Ca-doped SrTiO$_3$ perovskite (3 Ca replacing Sr per 8 f.u.), 1 SQS cell, unstressed, sp. gr. Pm, a$_{pc}$ ≤ b$_{pc}$ ≤ c$_{pc}$
functional: PBEsol on r2SCAN+rVV10 geometries
remark: not checked against measurements
mean Z*$_{aa}$(Ca): 2.46 e
mean Ca BEC along b: 2.56 e
mean Born effective charge Z*$_{cc}$ of Ca: 2.48 e
mean Z*$_{aa}$(Sr): 2.50 e
mean Sr BEC along b: 2.53 e
mean Born effective charge Z*$_{cc}$ of Sr: 2.55 e

perovskite-phase CaZrO$_3$, coherently strained (001) film, biaxial ε$_∥$ = -2%, P21/m symmetry, referred to pseudocubic axes with b ≥ a
functional: PBEsol on r2SCAN+rVV10 geometries
remark: not checked against measurements
mean Z*$_{aa}$(Ca): 2.43 e
mean Ca BEC along b: 2.33 e
mean Born effective charge Z*$_{cc}$ of Ca: 2.46 e
mean Z*$_{aa}$(Zr): 5.92 e
mean Zr BEC along b: 5.75 e
mean Born effective charge Z*$_{cc}$ of Zr: 5.76 e

perovskite-phase CaHfO$_3$, epitaxial (001) film, in-plane biaxial strain of 0%, orthorhombic Pnma, pseudocubic cell with a ≤ b
functional: PBEsol on r2SCAN+rVV10 geometries
remark: not checked against measurements; functionals give different space groups
mean Z*$_{aa}$(Ca): 2.45 e
mean Ca BEC along b: 2.36 e
mean Born effective charge Z*$_{cc}$ of Ca: 2.45 e
mean Z*$_{aa}$(Hf): 5.63 e
mean Hf BEC along b: 5.55 e
mean Born effective charge Z*$_{cc}$ of Hf: 5.63 e

perovskite CaTiO3 with 3 Y for Ca and 3 Al for Ti in 8 formula units, one quasi-random cell, stress-free, space group P1, pseudocubic axes a ≤ b ≤ c
functional: PBEsol on r2SCAN+rVV10 geometries
remark: not checked against measurements
mean Z*$_{aa}$(Ca): 2.45 e
mean Ca BEC along b: 2.50 e
mean Born effective charge Z*$_{cc}$ of Ca: 2.57 e
mean Z*$_{aa}$(Y): 3.79 e
mean Y BEC along b: 3.93 e
mean Born effective charge Z*$_{cc}$ of Y: 3.83 e

perovskite-type CaTiO$_3$ co-doped on the O sublattice with 1 N and 1 F per 8 formula units, most favorable arrangement found, cell and ions relaxed, space group P1, referred to pseudo-cubic axes a ≤ b ≤ c
functional: PBEsol on r2SCAN+rVV10 geometries
remark: not checked against measurements
mean Z*$_{aa}$(Ca): 2.40 e
mean Ca BEC along b: 2.44 e
mean Born effective charge Z*$_{cc}$ of Ca: 2.48 e
mean Z*$_{aa}$(Ti): 6.73 e
mean Ti BEC along b: 6.71 e
mean Born effective charge Z*$_{cc}$ of Ti: 6.35 e

Ruddlesden-Popper phase Ca$_3$Hf$_2$O$_7$, (001) film at +2% biaxial strain, space group Cmc21, the ideal Ruddlesden-Popper cell's axes a ≤ b
functional: PBEsol on r2SCAN+rVV10 geometries
remark: not checked against measurements
mean Z*$_{aa}$(Ca): 2.37 e
mean Ca BEC along b: 2.37 e
mean Born effective charge Z*$_{cc}$ of Ca: 2.47 e
mean Z*$_{aa}$(Hf): 5.52 e
mean Hf BEC along b: 5.52 e
mean Born effective charge Z*$_{cc}$ of Hf: 5.11 e

perovskite-phase CaTiO$_3$, (110) film clamped to the lattice of SrRuO3, space group Pna21, pseudocubic axes a ≤ b
functional: PBEsol on r2SCAN+rVV10 geometries
remark: not checked against measurements
mean Z*$_{aa}$(Ca): 2.44 e
mean Ca BEC along b: 2.44 e
mean Born effective charge Z*$_{cc}$ of Ca: 2.47 e
mean Z*$_{aa}$(Ti): 6.78 e
mean Ti BEC along b: 6.78 e
mean Born effective charge Z*$_{cc}$ of Ti: 6.03 e

Ruddlesden-Popper phase Ca$_2$ZrO$_4$, Pbca (No. 61), (001) film strained biaxially by +2%, axes of the Ruddlesden-Popper aristotype cell, a ≤ b
functional: PBEsol on r2SCAN+rVV10 geometries
remark: not checked against measurements
mean Z*$_{aa}$(Ca): 2.31 e
mean Ca BEC along b: 2.31 e
mean Born effective charge Z*$_{cc}$ of Ca: 2.51 e
mean Z*$_{aa}$(Zr): 5.66 e
mean Zr BEC along b: 5.66 e
mean Born effective charge Z*$_{cc}$ of Zr: 4.86 e

perovskite-phase CaTiO$_3$, (111)-oriented film under -2% biaxial strain, space group P21/c, pseudocubic setting with a ≤ b ≤ c
functional: PBEsol on r2SCAN+rVV10 geometries
remark: not checked against measurements
mean Z*$_{aa}$(Ca): 2.40 e
mean Ca BEC along b: 2.45 e
mean Born effective charge Z*$_{cc}$ of Ca: 2.45 e
mean Z*$_{aa}$(Ti): 7.04 e
mean Ti BEC along b: 6.92 e
mean Born effective charge Z*$_{cc}$ of Ti: 6.92 e

Ruddlesden-Popper phase Ca$_2$SnO$_4$, stress-free, space group Pbca, the ideal Ruddlesden-Popper cell's axes a ≤ b
functional: PBEsol on r2SCAN+rVV10 geometries
remark: not checked against measurements
mean Z*$_{aa}$(Ca): 2.33 e
mean Ca BEC along b: 2.33 e
mean Born effective charge Z*$_{cc}$ of Ca: 2.49 e
mean Z*$_{aa}$(Sn): 4.24 e
mean Sn BEC along b: 4.24 e
mean Born effective charge Z*$_{cc}$ of Sn: 3.53 e

Ruddlesden-Popper phase Ca$_4$Zr$_3$O$_{10}$, fully relaxed, space group P21/c, axes of the ideal Ruddlesden-Popper cell with a ≤ b
functional: PBEsol on r2SCAN+rVV10 geometries
remark: not checked against measurements; the Ruddlesden-Popper cell can't hold tilts that may lower it
mean Z*$_{aa}$(Ca): 2.37 e
mean Ca BEC along b: 2.37 e
mean Born effective charge Z*$_{cc}$ of Ca: 2.47 e
mean Z*$_{aa}$(Zr): 5.77 e
mean Zr BEC along b: 5.77 e
mean Born effective charge Z*$_{cc}$ of Zr: 5.35 e

perovskite CaTiO$_3$ with 2 substitutional Y_Ti and 1 V_O in 8 formula units, most favorable arrangement found, cell and ions relaxed, space group P1, referred to pseudo-cubic axes a ≤ b ≤ c
functional: PBEsol on r2SCAN+rVV10 geometries
remark: not checked against measurements
mean Z*$_{aa}$(Ca): 2.45 e
mean Ca BEC along b: 2.45 e
mean Born effective charge Z*$_{cc}$ of Ca: 2.51 e
mean Z*$_{aa}$(Y): 4.31 e
mean Y BEC along b: 4.39 e
mean Born effective charge Z*$_{cc}$ of Y: 4.63 e